DFT results

With PBEsol, we obtain for a neutral native Zn interstitial (Zn$_{\mathrm{i}}$) in tetragonal Sr$_{4}$Zn (I4/mmm, #139) (25-atom cell, Zn-rich) a defect formation energy of 0.23 eV. Calculations on a neutral Sr monovacancy (VSr) in cubic Sr$_{2}$InSn (Fm$\bar{3}$m, #225) (32-atom cell, from the pure elements) with HSE06 (remark: doubtful: it includes the strain energy of another functional's geometry) yield a defect formation energy of 1.21 eV. Calculations on a neutral La vacancy in LaAu6 (C2/c) (28-atom cell, Au-rich) with PBEsol yield a defect formation energy of 1.26 eV. With PBEsol+D3(BJ), we obtain for a neutral Cu interstitial (Cu$_{\mathrm{i}}$) in monoclinic Ga$_{4}$Al$_{2}$PAs$_{5}$ (Pm, #6) (24-atom cell, from the pure elements) (remark: doubtful: it includes the strain energy of another functional's geometry) a defect formation energy of 2.14 eV.